First-principles data

Task: estimate the MACE-MPA-0 (machine-learned potential) result for a Pt atom occupying a Pb lattice site in beta-O2Pb (1-in-8 replacement).
Answer: ΔE_sub 1.19 eV